* the reaction cyclo[CCCHCHCHCH]* → CHCHCHCHCC* on Si-terminated tetragonal WSi2(112): optB88-vdW//rev-vdW-DF2 (remark: not checked against measurements; the surface itself rearranges) reaction energy for separately adsorbed reactants and products 0.60 eV
* 4H-SiC [P63mc], B on C's site next to P on C's site, in its lowest form at each charge: HSE06 hybrid DFT (remark: not checked against measurements) relaxation volume in charge state 0 16.6 Å^3, slope of the defect formation energy versus biaxial strain in the (001) plane (tensile positive) for charge state 0 -441 meV/%, minimum ∂E_form/∂ε over orientations, uniaxial tension along [100] with lateral relaxation, charge state 0 -177 meV/%, dE_f/dε for uniaxial stress ∥ [100] (ε > 0 in tension, q = 0, max. over orientations) -173 meV/%
* tetragonal (P42/nmc) ZrO2 with N on 3.12% of the anion sites and H on 3.12% of the anion sites, Zr₃₂O₆₀N₂H₂ supercell, cell shape and volume relaxed to zero stress: r²SCAN+rVV10 average effective coordination number of N 3.8, average bond length of N 2.153 Å
* α-cristobalite SiO2(101) with 4.9 single silanols per nm², Hf atom (in C12H29HfN3; bonded to 3 N, and to 2 O of the surface) of the adsorbed product of the step O-Hf(NEt2)3* + H → O-Hf(NEt2)2(NEtCHMe)* + H2 (earlier: Hf(NEt2)4 binds at O-H and loses NEt2 as HNEt2), coverage 0.61 per nm²: HSE06 ΔSCF on r²SCAN+rVV10 geometries (remark: its lab check passed, but had no case like this; its calibration, in a metal, may not carry over; the product may have lower forms; less sure for a transition metal in a compound) hafnium 4f7/2 ionisation energy referred to the adsorbate-free surface's vacuum level after calibration against a single measured line 20.81 eV
* self-trapped-hole peroxide state (q = +2) in low-density amorphous InGaZnO₄ (ρ = 5.53 g/cm³), in the few-Å vicinity of a VBM O atom, initially threefold coordinated (Zn 1.89 Å, Zn 1.91 Å, In 2.13 Å): HISS (remark: a learned potential made the glass; not checked against measurements, and a related check on crystals missed; one site in one model) (0/+2) level's depth below the conduction band minimum 2.23 eV, (0/+2) level relative to the valence band maximum 1.06 eV
* chlorine-passivated Si₀.₅Ge₀.₅(100)-2×1 surface with a single Cl bonded to every dimer atom, etch step (*Ge)2(*SiCl)GeCl + HCl(g) → (*Ge)2GeCl2 + *SiHCl (HCl breaking the Ge-Si dimer bond), Ge site, nearest neighbors before the step: Cl 2.16 Å, Ge 2.44 Å, Ge 2.45 Å, Si 2.47 Å, bond broken: 2.47 Å, cell area: 1.22 nm²: RPBE//r²SCAN+rVV10 (remark: r2SCAN+rVV10 missed its lab check on barriers; one random arrangement of the alloy) intrinsic activation barrier (referenced to the adsorbed reactants) 2.19 eV, energy of the transition state with respect to the infinitely separated reactants 2.23 eV, reverse barrier 1.22 eV, overall E_a (max. rise from any state to a later state) 2.23 eV
* β-Ga₂O₃ [C2/m], defect pair of a missing O atom and a missing O atom, O sites: CN = 3 to Ga, d_avg = 1.91 Å, and CN = 3 to Ga, d_avg = 1.87 Å, M = 0 μB (q = +2), 1 μB (q = +1): DD-r²SCAN (remark: one charge is never the lowest (negative U); such values missed their lab check) vertical absorption energy for exciting an electron from the defect at charge +1 to the conduction band 2.70 eV
* second transition state in the aqueous cleavage of the Si-O bond of Si(CH3)(OH)2-OSiH3 (a cluster model of a low-k organosilicate) by two HF, 3 further explicit waters, etchant at 1 mol/L, its parts already together, associative path; at this point: 3 H transfers: ωB97M-V/SMD//B3LYP-D4 Wiberg bond order (WBO) of the silicon–oxygen bond to the leaving group 0.41, IAO net charge q(Si) of the central atom 1.82 e, leaving O atom charge (IAO) -0.93 e
* the reaction SiHF3* → SiHF2* + F* on Si-terminated hexagonal MoSi2(10-11): harmonic transition-state theory on RPBE//rev-vdW-DF2 (remark: the surface itself rearranges; a pose with a barely broken bond is lower) log10 k_b (s⁻¹ per site, unit coverages) at 300 °C 5.5
* H-covered Si(100)-(2×1) at 1 ML (one H per dimer atom), reaction Si-H* + Hf(MeCp)2Me(OMe) → Si-Hf(MeCp)2(OMe)* + CH4 (ligand exchange on a hydrogen-ended surface), surface cell area 1.18 nm²: ωB97M-V//r²SCAN+rVV10 (remark: not checked against measurements) E_ads of the unreacted molecule (negative = bound) -0.81 eV, overall reaction energy, from separated reactants to separated products -1.19 eV, best-site reaction energy including product desorption, from separated reactants to separated products (best of the sites found) -1.41 eV, ΔE_rxn from the separated reactants to the adsorbed products, prior to desorption -0.82 eV
* gas-phase reaction SiMe2(OH)2 → SiMe(OH)2 + Me: ωB97M(2)//PBE0-D3(BJ) enthalpy of bond dissociation at 298 K 404.1 kJ mol⁻¹
* capture of a free electron by vapor-phase CF₃CH₂CF₃ with dissociation to CF₃CH₂⁻ + CF₃, parent molecule: 1,1,1,3,3,3-hexafluoropropane: CCSD(T)//ωB97X-D3(BJ) (remark: not checked against measurements) thermochemical threshold at 0 K 2.80 eV